With DFT-HSE06, we obtain for the Cl_{O}-V_{Al} associate in corundum (aluminium oxide) (charge +1, spin 1/2, about C1 symmetry, nucleus: Al with 5 O at 1.77 to 2.05 Å and 1 Cl at 2.57 Å, 4.8 Å from the atom with the most spin) (remark: the ground state is unsure; the isotropic part lacks core polarization) a ²⁷Al Fermi contact coupling A_iso of -5.15 MHz and a ²⁷Al dipolar hyperfine coupling b (A∥ = a_iso + 2b) of 0.71 MHz.